## GeSn2S5Se (P3m1, trigonal)
r2SCAN+D3(BJ) results
lowest zone-center optical phonon frequency (negative if imaginary): 22.19 1/cm

## Sc3BC3 (P4/mmm, tetragonal)
DFT-PBEsol results
mean atomic volume: 12.0 Å3/atom

## YScAl2N4 (P4mm, tetragonal)
r2SCAN+D3(BJ)-ATM results
remark: doubtful
mean electronic dielectric constant ε_∞: 7.496
static refractive index n(0) averaged over directions: 2.738

## YLuO3 (Pnma)
r2SCAN+D3(BJ) results
remark: without LO-TO splitting
maximum zone-center phonon frequency (no LO-TO splitting): 663 1/cm